{"compound": "aqueous reaction H3PO4 + Sc(OH)2(NHScF2(H2O))(H2O) → ScF2(OP(O)(OH)2)(H2O) + Sc(OH)2(NH2)(H2O)", "system": "1 molar in pure water, molecules treated as undissociated, explicit solvent omitted", "method": "ωB97M-V/SMD//B3LYP-D4", "remark": "checked against only a few measurements", "Gibbs energy of reaction at 25 °C [kJ/mol]": -94.7, "electronic energy of reaction [kJ/mol]": -95.7}
{"compound": "Ge(100)-(2×1):H with one H per dimer atom", "system": "etch step (*Ge)2(*GeH)GeH + F2(g) → (*Ge)2(*GeH)GeF + HF(g) (F2 replacing H), 1.28 nm² surface cell", "method": "rev-vdW-DF2//r²SCAN+rVV10", "remark": "r2SCAN+rVV10 missed its lab check on barriers; a lower path may exist; for an etchant aimed at that atom, though a free one may go elsewhere; no saddle was found; the molecule's second half may instead land elsewhere or escape", "overall barrier (largest rise from any state to a later one, desorption included) [eV]": 0.17}
{"compound": "Cl-terminated Si(100)-(2×1), one Cl per dimer atom", "system": "etch step (*Ge)SiCl3 + *Si-Cl → *Ge-*Si + SiCl4(g), where the two that stay were already bonded before the step (SiCl4 leaving, with a neighbour's Cl; once the site has reacted with 2 Cl2; Ge in place of two of the site's Si neighbours), 1.18 nm² surface cell", "method": "transition-state theory on rev-vdW-DF2//r²SCAN+rVV10", "remark": "r2SCAN+rVV10 missed its lab check on barriers; includes the strain of a crowded layer", "log10 of the rate constant of crossing the barrier in s⁻¹ (25 °C)": 9.1, "log10 of the rate constant of crossing the barrier in s⁻¹ (250 °C)": 11.0, "log10 of the rate constant of crossing the barrier in s⁻¹ (600 °C)": 12.1}
{"compound": "densified form of amorphous SiO2", "system": "reaction Si-O + HCl → Si-Cl + H-O of one molecule with one Si-O bond, breaking one 1.65 Å bond, chosen for its low saddle-point energy, between an attacked Si with 4 O ligands and a leaving O linking 2 Si at an angle of 116°", "method": "r²SCAN+rVV10", "remark": "the glass is a bond-switching model; rough, as the saddle's unstable mode wasn't resolved", "zero-point correction to the transition-state energy (relative to the free gas and the empty glass) [eV]": 0.12}